{"formula": "self-trapped holes (a peroxide at charge +2) in amorphous InGaZnO4 of low density (5.53 g/cm³)", "xc": "HSE06 (relaxed in HSE06)", "remark": "a learned potential made the glass; not checked against measurements, and a related check on crystals missed", "standard deviation over sites at the top of the valence band of the transition level (+2/0) [eV]": 0.23, "standard deviation over sites at the top of the valence band of the transition level (+2/+1) [eV]": 0.55, "standard deviation over sites at the top of the valence band of the transition level above valence band (+2/0) [eV]": 0.24, "standard deviation over sites at the top of the valence band of the transition level above valence band (+2/+1) [eV]": 0.54}